Calculated properties

HSE predicts that Li₂MgS₂ (P4₂/nmc) has an E_form of -1.46 eV/atom.

GGA-PBE gives Ni5Co4Se8 (F-43m) an E_form of -0.26 eV/atom.

r2SCAN+U gives KPdCrF₆ (R3̄m) an E_form of -2.51 eV/atom.

r²SCAN predicts that Nb₃BeGa (Pmc2₁) has an E_form of -0.33 eV/atom.

GGA-PBE predicts that Cs₂Ba₃I₈ (R3̄m) has an E_form of -1.70 eV/atom.

r²SCAN predicts that BaP₂N₄ (I4̄m2) has an E_form of -0.89 eV/atom.

r2SCAN+U predicts that Al2CrBO6 (P1) has an E_form of -2.92 eV/atom.

r²SCAN gives AuGa (P6₃/mmc) an E_form of -0.19 eV/atom.

r2SCANh gives SrAl₂Te₄ (I422) an E_form of -1.05 eV/atom.

HSE gives CsTl₂GaF₆ (F4̄3m) an E_form of -2.46 eV/atom.

Experiment gives Na6Si2O7 (phase not stated) a formation enthalpy of -3632 kJ/mol (298 K). DFT-LDA predicts that Na6Si2O7 (P1) has an E_form of -2.41 eV/atom.

r²SCAN predicts that BaPt₂As₂ (I4/mmm) has an E_form of -0.86 eV/atom.

GGA-PBE gives Sr₂ZnWO₆ (P2₁/c) an E_form of -2.45 eV/atom.

r²SCAN gives RbNiO₃ (P6₃/mmc) an E_form of -1.00 eV/atom.

r²SCAN gives ScNi₂Ge (P6₃/mmc) an E_form of -0.64 eV/atom.

GGA-PBE gives VNiB (Cmcm) an E_form of -0.56 eV/atom.

r²SCAN gives Sr₄Ni₂Ti₂O₁₁ (P4/mmm) an E_form of -2.74 eV/atom.

r2SCAN+U gives Na₂MnSiO₄ (Pc) an E_form of -2.48 eV/atom.

r2SCAN+rVV10 predicts that NbVO₄ (Pna2₁) has an E_form of -2.85 eV/atom.

GGA-PBE predicts that Sr₃TeO₆ (R3̄) has an E_form of -2.30 eV/atom.

r2SCAN+rVV10 predicts that NaMg₂PCl₂ (P3̄m1) has an E_form of -1.59 eV/atom.

r²SCAN gives RbKCrO4 (P3m1) an E_form of -2.13 eV/atom.

In experiments on ZnMoO4 (P-1), the formation enthalpy is -1139.7 kJ/mol. r²SCAN gives ZnMoO₄ (I4₁/a) an E_form of -1.90 eV/atom.

r2SCAN+rVV10 gives CsOH·4H₂O (Amm2) an E_form of -1.16 eV/atom.